DFT results

compound	symmetry	functional	result
CaGaPtY	Amm2	r2SCAN meta-GGA	abs. cross section per particle volume (small sphere in water, 400–700 nm) 26 μm²/μm³; abs. cross section per particle volume (small sphere in water, 700–1350 nm) 4.7 μm²/μm³
HfLiS4Sn	Imma	HSE06 hybrid DFT	theoretical bandgap 0.00 eV
Pd2Sn3Sr3	C2/m	r2SCAN meta-GGA	Vzz(Pd) 13.8 ×10²¹ V/m²; EFG asymmetry (Pd) 0.56; size of the Pd NMR quadrupolar coupling CQ 221 MHz; highest-frequency Pd NQR line 62.9 MHz
C4H14Br4N2Pd	P21/c	r²SCAN+rVV10	compression modulus 20 GPa